compound & space group & system & theory & result \\
\hline
TbRh3Be2 & P6/mmm & - & r2SCAN, with independent particles & k_film(248 nm) 2.13; film RI at 248 nm 1.83 \\
TiN (titanium(III) nitride) & - & - & Meep, on r2SCAN & wire grid polarizer contrast ratio at 365 nm 10.8 dB; wire-grid transmittance T at λ = 365 nm 71 % \\
CaZn5 & P6/mmm & (21-31) surface & DFT-r2SCAN & E_vac − EF 3.94 eV \\
In2Ga3As3S3 & Pmm2 & - & r2SCAN+rVV10 & computed electronic band gap 1.26 eV \\
In3AsP2 & Cc & - & r2SCAN+rVV10 & V/N 26.3 Å³ per atom \\
TaMo & Cmmm & - & DFT-r2SCAN & V/N 16.7 Å³ per atom \\
SrBiO2I & Cmcm & - & phonons at Γ and the response to a field (r2SCAN+rVV10) & AMSET input static dielectric constant ε0 12.1; ħω_po 32 meV \\
Rb4TeO5 & I4 & - & DFT-r2SCAN & computed electronic band gap 2.27 eV \\